Computed values

* PdSnSe4, neutral Se-on-Sn antisite in a sheet, 36-atom cell: HSEsol calculated widest gap near the Fermi level 1.241 eV, calculated gap between filled and empty levels 1.241 eV
* monoclinic Sc$_3$InAl$_3$N$_7$ (scandium indium aluminum nitride) in Cm, no. 8, Zr-on-Sc substitution (site 3 of 3), on 1 of 9 sublattice sites: HSE06 calculated widest gap near the Fermi level 2.406 eV, calculated gap between filled and empty levels 0.000 eV
* tetragonal CdSTe$_2$Zn$_2$ in I$\bar{4}$m2, no. 119, neutral vacancy on the Te sublattice, calculated in a cell of 30 atoms: evGW@r2SCAN calculated widest gap near the Fermi level 2.439 eV, calculated gap between filled and empty levels 2.439 eV
* monoclinic Hf$_2$ZrTiO$_8$ (hafnium zirconium titanium oxide) in Pm, no. 6, N-on-O substitution (site 7 of 8), doped with 12.5% nitrogen: AM05 calculated widest gap near the Fermi level 1.799 eV, calculated gap between filled and empty levels 0.000 eV
* trigonal Cd$_5$HgS$_4$Se$_2$ in P3m1, no. 156, neutral vacancy on the Cd sublattice (site 4 of 5), calculated in a cell of 36 atoms: DSH (remark: doubtful: the moment doesn't fit the electron count, so bands are partly filled on this k-mesh) calculated widest gap near the Fermi level 1.058 eV, calculated gap between filled and empty levels 0.000 eV, net spin moment of the cell 1 μB, largest spin moment on one atom 0.395 μB
* cryolite (AlF$_6$Na$_3$), Ge-on-Al substitution, on 1 of 4 sublattice sites: HSE06 calculated widest gap near the Fermi level 5.343 eV, calculated gap between filled and empty levels 1.688 eV, net spin moment of the cell 1 μB, largest spin moment on one atom 0.307 μB
* NbW4S5Se5, Bi substituting for Se (site 1 of 5) in a sheet, 1 in 10: HSE06 calculated widest gap near the Fermi level 1.482 eV, calculated gap between filled and empty levels 0.000 eV
* Al2PAs in R3: LDA calculated widest gap near the Fermi level 0.673 eV, calculated gap between filled and empty levels 0.673 eV